bilayer with PtTeSe on top of SnSe<sub>2</sub> / r2SCAN+rVV10 with HSE06 band edges / CBM of PtTeSe relative to SnSe<sub>2</sub>: 0.560 eV
Mg (0001)/TaSb<sub>2</sub> (10-1) interface / r2SCAN+rVV10 / W<sub>sep</sub>: 1.07 J/m² / shortest interfacial contact distance: 2.72 Å / work function difference (Mg minus TaSb<sub>2</sub>): -1.04 eV
Au (100)/LaRh (111) interface, coincidence cell 3 / r2SCAN+rVV10 / W<sub>sep</sub>: 2.69 J/m² / shortest interfacial contact distance: 2.73 Å / work function difference (Au minus LaRh): 1.93 eV
AlInP<sub>2</sub> (100) [zincblende (110)]/CuInS<sub>2</sub> (110) interface / r2SCAN+rVV10 / W<sub>sep</sub>: 1.79 J/m² / shortest interfacial contact distance: 2.24 Å / interfacial dipole energy: 0.110 eV
Pt<sub>2</sub>Si (100)/ZnSiN<sub>2</sub> (100) interface / r2SCAN+rVV10 (remark: this method failed a lab check: work of separation) / W<sub>sep</sub>: 2.14 J/m²
P213 ZrOS(110) on Pmc21 AlInN2(100) [wurtzite (11-20)] / r2SCAN+rVV10 with HSE06 band edges / VBM of ZrOS relative to AlInN<sub>2</sub>: -0.0936 eV / CBM of ZrOS relative to AlInN<sub>2</sub>: 0.874 eV
Mg (10-11)/TiO<sub>2</sub> (100) [P4<sub>2</sub>/mnm] interface / r2SCAN+rVV10 / shortest interfacial contact distance: 1.96 Å / interfacial dipole energy: -1.61 eV
SrTl (100) on CuPN<sub>2</sub> (101) / r2SCAN+rVV10 with HSE06 band edges (remark: this method failed a lab check: a barrier's change between two metals on one substrate) / n-type Schottky barrier height: 1.85 eV / p-type Schottky barrier height: 1.43 eV
GaF<sub>3</sub> (01-12)/ScTaO<sub>4</sub> (010) stack / r2SCAN+rVV10 with HSE06 band edges / VBM of GaF<sub>3</sub> relative to ScTaO<sub>4</sub>: -2.66 eV / CBM of GaF<sub>3</sub> relative to ScTaO<sub>4</sub>: -0.689 eV
SrSn0.5Ti0.5O3/SrZr0.25Sn0.75O3 on KSbO3(001) / a dielectric-dependent hybrid with spin–orbit coupling / VBM of SrSn<sub>0.5</sub>Ti<sub>0.5</sub>O<sub>3</sub> relative to SrZr<sub>0.25</sub>Sn<sub>0.75</sub>O<sub>3</sub>: 0.399 eV / calculated E<sub>g</sub>(SrSn<sub>0.5</sub>Ti<sub>0.5</sub>O<sub>3</sub>): 5.22 eV / calculated E<sub>g</sub>(SrZr<sub>0.25</sub>Sn<sub>0.75</sub>O<sub>3</sub>): 5.67 eV
wolframite TaInO<sub>4</sub> / r2SCAN / net magnetization: 0.00 μB per atom
β-Al<sub>0.25</sub>In<sub>0.5</sub>Ga<sub>1.25</sub>O<sub>3</sub>/β-Al<sub>0.75</sub>In<sub>0.5</sub>Ga<sub>0.75</sub>O<sub>3</sub> heterojunction, coherently strained to (010)-oriented β-Al<sub>0.25</sub>In<sub>0.5</sub>Ga<sub>1.25</sub>O<sub>3</sub> / a dielectric-dependent hybrid with spin–orbit coupling / CBM of β-Al<sub>0.75</sub>In<sub>0.5</sub>Ga<sub>0.75</sub>O<sub>3</sub> relative to β-Al<sub>0.25</sub>In<sub>0.5</sub>Ga<sub>1.25</sub>O<sub>3</sub>: 0.275 eV / calculated E<sub>g</sub>(β-Al<sub>0.25</sub>In<sub>0.5</sub>Ga<sub>1.25</sub>O<sub>3</sub>): 4.54 eV / calculated E<sub>g</sub>(β-Al<sub>0.75</sub>In<sub>0.5</sub>Ga<sub>0.75</sub>O<sub>3</sub>): 4.89 eV
Pt (110) on BaSiN<sub>2</sub> (010) / r2SCAN+rVV10 with HSE06 band edges (remark: this method failed a lab check: a barrier's change between two metals on one substrate) / n-type Schottky barrier height: 3.70 eV / p-type Schottky barrier height: 0.433 eV
hexagonal Co (0001)/ZrS<sub>3</sub> (001) interface / r2SCAN+rVV10 / shortest interfacial contact distance: 2.16 Å / interfacial dipole energy: 0.298 eV
TaRu (110)/BaTe<sub>2</sub> (100) interface, coincidence cell 2 / r2SCAN+rVV10 (remark: this method failed a lab check: work of separation) / W<sub>sep</sub>: 2.18 J/m²
P3121 GaAsO4(0001) on Pn-3m SiC2N4(111) / r2SCAN+rVV10 with HSE06 band edges / VBM of GaAsO<sub>4</sub> relative to SiC<sub>2</sub>N<sub>4</sub>: -1.16 eV / CBM of GaAsO<sub>4</sub> relative to SiC<sub>2</sub>N<sub>4</sub>: -1.42 eV